DFT results

DFT-HSE06 gives the (10-10) surface of WPt3 (P63/mmc) (9.5 Å film) a work function Φ of 5.39 eV.